Computed values

| Compound | Symmetry | Case | Functional | Remark | Result |
|---|---|---|---|---|---|
| RbMgZnBO3Br2 | R3 | - | PBEsol | - | arithmetic mean of the Voigt and Reuss shear moduli 12.34 GPa; VRH-averaged elastic modulus E 32.84 GPa; c11 82.22 GPa; c12 33.57 GPa; c13 18.94 GPa |
| CaGeAs2O8 | No. 12 | - | r2SCAN+D3(BJ) | - | atomic volume 12.2 Å³/atom |
| Bi2S2Se | No. 166 | - | TASK | - | electron effective mass 0.26 m0 |
| Pd3Ni3GeSi2 | No. 174 | - | SevenNet-0 (machine-learned potential) | - | c44 48.26 GPa; polycrystalline Poisson's ratio ν (Hill average) 0.391; polycrystalline longitudinal elastic wave velocity v_l 5.140 km s⁻¹; S-wave velocity of the polycrystalline material 2.177 km s⁻¹; Debye characteristic temperature from elastic data 311.1 K |
| Si3GeO8 | R-3 | - | rigid-ion Morse (force field) | - | atomic volume 8.2 Å³/atom |
| Si5C | Imm2 | at 3 GPa | PBEsol | doubtful | ρ(300 K) 61.1 uOhm cm |
| W3Te4 | No. 176 | -1.5% strain applied along the [1-100] axis | PET-OMat-S (machine-learned potential) | - | min. optical phonon freq. at Γ (imag. as negative) 49.20 1/cm |
| MgLaPd2Ge2 | No. 164 | - | vdW-DF-cx | - | DOS within ~0.2 eV of E_F 0.547 states/eV per atom |
| Mg2SnGe2O8 | No. 12 | - | PBEsol | - | average high-frequency dielectric constant 3.680; direction-averaged n(0) 1.919 |
| hafnium(IV) selenide | No. 166 | 1 GPa | PET-OMat-S+D3(BJ) (machine-learned potential) | - | orientation-averaged phonon thermal conductivity at 300 K 7.052 W m⁻¹ K⁻¹; in-plane (⊥ c) lattice thermal conductivity at 300 K 9.362 W m⁻¹ K⁻¹; c-axis phonon thermal conductivity κ_ph at T = 300 K 2.431 W m⁻¹ K⁻¹; average lattice thermal conductivity of the isotopically pure crystal at 300 K 7.127 W m⁻¹ K⁻¹ |
| dipotassium ditelluride | No. 55 | (001) biaxial strain, ε_∥ = -2.4%, ε_⊥ = 0 | PBEsol | without LO-TO splitting | ω_max(Γ) 150 1/cm |
| SrCuNiP2 | No. 119 | - | r2SCAN | - | ΔE_f -0.74 eV/atom |